Calculated properties

crystal & case & method & remark & EIS relative to neutral site + H2(g) [eV] & relative energy of the final state (zero: separated neutral site and H2 gas molecule) [eV] \\
\hline
O vacancy near the interface of La-doped HfO2/SiO2 on Si(001) & 1.8 Å into the amorphous HfO2 from interface 2, the first interface of SiO2 with HfO2, total charge 0, reaction: among the atoms of the O vacancy + H2, a step that breaks La-H, Hf-H and Hf-H and forms La-H, Hf-H and Hf-H & r2SCAN meta-GGA & one path at one site in one model; not checked against measurements & -1.51 & -1.51 \\